DFT results

slab model of the orthorhombic Pca21 Hf0.5Zr0.5O2 (101) surface (free-standing, 6 cation layers), polar axis c, Hf and Zr in alternate planes, bare by one-shot HSE06 on r²SCAN+rVV10 orbitals and geometries (remark: not checked against measurements; the k-mesh can miss a band edge) => electron affinity (from the bulk band edge, polarization's positive face) 1.58 eV, electron affinity (from the bulk band edge, polarization's negative face) 2.48 eV
slab model of the orthorhombic Pca21 ZrO2 (111) surface (free-standing, 2 cation layers), polar axis c, bare by HSE06 on r²SCAN+rVV10 geometries (remark: not checked against measurements; the k-mesh can miss a band edge) => electron affinity (from the bulk band edge, polarization's positive face) 2.29 eV, electron affinity (from the bulk band edge, polarization's negative face) 2.68 eV
slab model of the orthorhombic Pca21 HfO2 (011) surface (free-standing, 5 cation layers), polar axis c, bare by one-shot HSE06 on r²SCAN+rVV10 orbitals and geometries (remark: not checked against measurements; the k-mesh can miss a band edge) => electron affinity (from the bulk band edge, polarization's positive face) 0.09 eV, electron affinity (from the bulk band edge, polarization's negative face) 1.64 eV
unsupported (110) nanosheet of 3 cation layers taken from the Pbcn polymorph of TiO2 (isostructural with α-PbO2), indexed on a 4.5 × 5.5 × 4.9 Å cell, bare by r²SCAN+rVV10 (remark: not checked against measurements; the k-mesh can miss a band edge) => electron affinity (from the bulk band edge, mean of both faces) 4.45 eV